First-principles data

Task: estimate the r2SCAN+rVV10 result for 2D MoS$_2$ (one monolayer thick) after swapping 2.9 S atoms per square nanometre for Cl (1.40 nm² surface cell) (remark: from a provisional projection).
Answer: mean ICOHP of the intact back bonds to S before the modification (surface Mo bonded to 1 Cl of the added atoms) -3.46 eV and mean ICOHP of the intact back bonds to S after the modification (surface Mo bonded to 1 Cl of the added atoms) -3.43 eV